Computed values

[PBE+D3(BJ)] PtTaSe4 [P2/m], P = 3 GPa: volume per atom = 20.4 Å^3/atom